Calculated properties

| Formula | Space group | Case | Method | Remark | Result |
|---|---|---|---|---|---|
| BaBi3Fe3TiO12 | R3 | - | r²SCAN+U | - | rms thermal displacement of Ti atoms parallel to c at 298 K 0.063 angstrom; u_rms of Ti perpendicular to c at 298 K 0.068 angstrom; rms thermal displacement of O atoms parallel to c at 298 K 0.085 angstrom; u_rms of O perpendicular to c at 298 K 0.091 angstrom |
| K3Sm(PO4)2 | P21/m | - | r2SCAN | - | linear strain along a (%) per 1% increase in volume 0.45; Δb/b (%) per 1% ΔV/V 0.35; axial strain ε_c (%) at a volume strain of 1% 0.20 |
| magnesium zirconium trioxide | R3c | at 300 K | r2SCAN | - | lattice thermal conductivity κ_L 11 W m⁻¹ K⁻¹; isotopically pure lattice thermal conductivity 11 W m⁻¹ K⁻¹; phonon thermal conductivity κ_ph in grains of size 100 nm 6.3 W m⁻¹ K⁻¹; lattice component of thermal diffusivity 3.9 mm²/s; ρc_v 2.74 MJ/(m³ K); heat-capacity-weighted anharmonic phonon linewidth as a percentage of frequency 1.5 |
| lizardite-2H1 (Mg3Si2O5(OH)4) | - | - | r²SCAN+rVV10 | - | rms thermal displacement of Mg atoms parallel to c at 298 K 0.094 angstrom; u_rms of Mg perpendicular to c at 298 K 0.074 angstrom; rms thermal displacement of H atoms parallel to c at 298 K 0.109 angstrom; u_rms of H perpendicular to c at 298 K 0.186 angstrom; rms thermal displacement of Si atoms parallel to c at 298 K 0.072 angstrom; u_rms of Si perpendicular to c at 298 K 0.065 angstrom |
| Sc11Ge10 | I4/mmm | at 300 K | r2SCAN | - | upper cut-off frequency enclosing 50% of the integrated spectral thermal conductivity κ(ω) 52 1/cm; upper cut-off frequency enclosing 90% of the integrated spectral thermal conductivity κ(ω) 137 1/cm |
| BaCaMgAsP | Cmc21 | electrons | r²SCAN + SOC | - | Seebeck coefficient (1e+18 cm⁻³ doping, 600 K) -496 uV/K; Seebeck coefficient (1e+19 cm⁻³ doping, 600 K) -300 uV/K; Seebeck coefficient (1e+20 cm⁻³ doping, 600 K) -130 uV/K; Seebeck coefficient (1e+21 cm⁻³ doping, 600 K) -61 uV/K |
| strontium silver titanium sulfide (SrAg2TiS4) | I222 | - | r2SCAN | - | strongest IR peak position 386 1/cm; integrated intensity of the strongest infrared absorption band 1225 km/mol; sum of IR intensities 3596 km/mol; largest ω_LO among the polar modes 440 1/cm |
| ilmenite zinc tin trioxide | - | - | r2SCAN | - | rms vibrational amplitude of zinc along a single axis at T = 0 K 0.043 angstrom; rms vibrational amplitude of tin along a single axis at T = 0 K 0.031 angstrom; rms vibrational amplitude of oxygen along a single axis at T = 0 K 0.053 angstrom |
| LaCuMg2S4 | Cmcm | holes | r²SCAN + SOC | - | maximum S²σ/τ at room temperature 6.8 ×10¹⁰ W/(m K² s); maximum S²σ/τ at 600 K 17 ×10¹⁰ W/(m K² s); maximum S²σ/τ at 900 K 27 ×10¹⁰ W/(m K² s) |
| Li5ReO6 | C2/m | - | r2SCAN | - | energy above hull (E_hull) 0.0 meV atom⁻¹; cohesion energy 4.85 eV per atom; ρ 5.14 g cm⁻³; formation enthalpy with spin-orbit coupling -2.139 eV per atom |
| yttrium scandium sulfide (YSc3S6) | P21/m | - | r²SCAN + SOC | The undoped crystal's own electrons and holes change the coefficient by 10 μV/K or more up to 10¹⁸ per cm³ at 900 K, and the second set's often at heavier doping and lower temperature too. Those values hang on the gap, and on giving electrons and holes the same relaxation time. r2SCAN usually makes a gap too narrow. HSE06 gives these bands a gap of 1.55 eV | intrinsic conductivity per unit relaxation time (σ/τ) along the best-conducting principal axis at T = 600 K 0.00031 ×10¹⁸ per Ω m s; intrinsic conductivity per unit relaxation time (σ/τ) along the best-conducting principal axis at T = 900 K 0.013 ×10¹⁸ per Ω m s; σ_2/τ (undoped, 600 K) 0.00027 ×10¹⁸ per Ω m s; σ_2/τ (undoped, 900 K) 0.013 ×10¹⁸ per Ω m s; undoped conductivity-to-relaxation-time ratio in the third most conductive principal direction at 600 K 0.00012 ×10¹⁸ per Ω m s; undoped conductivity-to-relaxation-time ratio in the third most conductive principal direction at 900 K 0.0051 ×10¹⁸ per Ω m s |
| Ag-Au-In compound Ag4Au4In | I4/mmm | - | r2SCAN | - | silver phonon band centre 103 1/cm; gold phonon band centre 74 1/cm; indium phonon band centre 102 1/cm |
| barium lanthanum gallium oxide (BaLaGaO4) | P212121 | - | r2SCAN | - | mean on-site interatomic force constant (IFC) for Ba 99 N/m; mean on-site interatomic force constant (IFC) for La 186 N/m; mean on-site interatomic force constant (IFC) for Ga 374 N/m; mean on-site interatomic force constant (IFC) for O 159 N/m |
| mercury cadmium sulfide (HgCdS2) | P-4m2 | - | r²SCAN and r²SCAN+rVV10 | - | optical permittivity ε_opt 7.36; ionic contribution to the dielectric constant 7.60; refraction index 2.71; birefringence 0.033; below-bandgap Fresnel reflectance 0.213; electronic polarizability α_e 16.4 Å³ per formula unit |
| lanthanum chromium nitride (La3CrN5) | I4/mcm | - | r2SCAN | - | orientationally averaged clamped-ion permittivity 9.45 |
| Bi2W3O10(TeO3)2 | C2/c | at 600 K | r2SCAN | - | κ_L along a in a single 100 nm grain 1.0 W m⁻¹ K⁻¹; lattice contribution to the thermal conductivity along b within one grain of size 100 nm 1.1 W m⁻¹ K⁻¹; c-axis κ_ph within one 100 nm crystallite 0.95 W m⁻¹ K⁻¹ |
| calcium bismuth zirconium oxide (CaBi2ZrO6) | R3 | - | r2SCAN | signs depend on the cell's orientation | electronic EO coefficient r33^el -1.06 pm/V; electronic EO coefficient r13^el -0.99 pm/V; electronic EO coefficient r51^el -1.05 pm/V; electronic EO coefficient r22^el -0.26 pm/V; electronic EO coefficient r41^el 0.00 pm/V; electronic EO coefficient r11^el -0.40 pm/V |
| sodium titanium fluoride (NaTiF4) | Pbcn | at 300 K | r²SCAN+U | - | median speed of the phonons responsible for heat conduction along the easiest heat-flow direction 2.4 km/s; κ-weighted median phonon lifetime for transport along the most conductive direction 2.7 ps |
| calcium indium sulfide (Ca2In2S5) | P-3m1 | p-type transport | r²SCAN + SOC | The undoped crystal's own electrons and holes change the coefficient by 10 μV/K or more up to 10¹⁸ per cm³ at 900 K, and the second set's often at heavier doping and lower temperature too. Those values hang on the gap, and on giving electrons and holes the same relaxation time. r2SCAN usually makes a gap too narrow. HSE06 gives these bands a gap of 1.64 eV | Seebeck coefficient (1e+18 cm⁻³ doping, 900 K) 651 uV/K; Seebeck coefficient (1e+19 cm⁻³ doping, 900 K) 479 uV/K; Seebeck coefficient (1e+20 cm⁻³ doping, 900 K) 283 uV/K; Seebeck coefficient (1e+21 cm⁻³ doping, 900 K) 100 uV/K |
| MnRhAsO6 | P-31c | - | r²SCAN+U | has imaginary modes; without LO-TO splitting | highest optical phonon frequency at Γ 662 1/cm |
| BaMg3(P2O7)2 | P21/c | - | r2SCAN | - | mean on-site interatomic force constant (IFC) for Ba 108 N/m; mean on-site interatomic force constant (IFC) for Mg 148 N/m; mean on-site interatomic force constant (IFC) for P 1041 N/m; mean on-site interatomic force constant (IFC) for O 367 N/m |
| Sr2P2S6 | P21/c | - | r2SCAN | - | rms vibrational amplitude of strontium along a single axis at T = 0 K 0.048 angstrom; rms vibrational amplitude of phosphorus along a single axis at T = 0 K 0.047 angstrom; rms vibrational amplitude of sulfur along a single axis at T = 0 K 0.057 angstrom |
| Ag2Te4O11 | P-1 | - | r²SCAN + SOC | The holes are so heavy that they may hop rather than move in bands, which the calculation assumes | thermoelectric power of the undoped crystal along its lowest-resistivity direction at 900 K -915 uV/K; intrinsic Seebeck coefficient along the second most conductive axis at 900 K -976 uV/K; thermopower S at 900 K (undoped, direction of third-highest electrical conductivity) -825 uV/K |
| EuCuGa3 | I4mm | - | PBEsol | - | electron-phonon resistivity at 300 K 19.0 μΩ·cm |
| ordered Mg0.5Zn0.5Te0.5Se0.5 | R3m | - | r²SCAN+rVV10 | - | rms vibrational amplitude of magnesium along a single axis at T = 0 K 0.061 angstrom; rms vibrational amplitude of zinc along a single axis at T = 0 K 0.050 angstrom; rms vibrational amplitude of tellurium along a single axis at T = 0 K 0.040 angstrom; rms vibrational amplitude of selenium along a single axis at T = 0 K 0.046 angstrom |
| Ca2BiO2(AsO4) | Cmc21 | - | r2SCAN | - | mean on-site interatomic force constant (IFC) for Ca 125 N/m; mean on-site interatomic force constant (IFC) for Bi 249 N/m; mean on-site interatomic force constant (IFC) for As 789 N/m; mean on-site interatomic force constant (IFC) for O 212 N/m |
| InSb3S6 | P21/m | - | HSE06 + SOC | - | S (undoped, τ ∝ 1/DOS, 900 K) -862 uV/K |
| Ca-Rh-Ag compound Ca6RhAg2 | P-62m | - | r2SCAN | - | T_c using a Morel–Anderson pseudopotential μ* of 0.10 0.00 K; T_c using a Morel–Anderson pseudopotential μ* of 0.16 0.00 K |
| copper tantalum oxide (CuTaO3) | C2/m | at 300 K | r2SCAN | - | lattice thermal conductivity κ_L 3.2 W m⁻¹ K⁻¹; isotopically pure lattice thermal conductivity 3.2 W m⁻¹ K⁻¹; phonon thermal conductivity κ_ph in grains of size 100 nm 2.1 W m⁻¹ K⁻¹; lattice component of thermal diffusivity 1.3 mm²/s; ρc_v 2.34 MJ/(m³ K); heat-capacity-weighted anharmonic phonon linewidth as a percentage of frequency 2.9 |
| Ca3Cu2O4Br2 | I4/mmm | - | r²SCAN+rVV10 | - | rms vibrational amplitude of calcium along a single axis at T = 298 K 0.089 angstrom; rms vibrational amplitude of copper along a single axis at T = 298 K 0.076 angstrom; rms vibrational amplitude of oxygen along a single axis at T = 298 K 0.092 angstrom; rms vibrational amplitude of bromine along a single axis at T = 298 K 0.106 angstrom |
| BiGaCr2S6 | P21/m | at 300 K | r2SCAN | - | median group velocity of heat-carrying phonons along the direction of lowest thermal conductivity 1.8 km/s; median heat-carrier lifetime in the least thermally conductive direction 57 ps |
| gallium sesquiselenide | I41md | electron carriers | HSE06 + SOC | - | Seebeck coefficient (1e+18 cm⁻³ doping, 600 K) -602 uV/K; Seebeck coefficient (1e+19 cm⁻³ doping, 600 K) -405 uV/K; Seebeck coefficient (1e+20 cm⁻³ doping, 600 K) -218 uV/K; Seebeck coefficient (1e+21 cm⁻³ doping, 600 K) -83 uV/K |